Calculated properties

amorphous SiO2 with 4.1 OH per nm², tricarbonyl(trimethylenemethane)ruthenium adsorbed on a full inhibitor layer of (dimethylamino)dimethyl(3,3,3-trifluoropropyl)silane (bound by SiMe2(C2H4CF3)(NMe2) + H* → SiC5H10F3* + C2H7N; 2.1 per nm²), less one molecule per cell,, 1.45 nm² cell
functional: r2SCAN+rVV10
remark: one patch of a glass that a learned potential made; the slab has a lower form
nearest-neighbor distance from the molecule's O to surface Si: 3.20 Å
vertical distance of the precursor's Ru above the undisturbed layer's highest heavy atom: -2.0 Å
net Bader charge on the adsorbed molecule: 0.00 e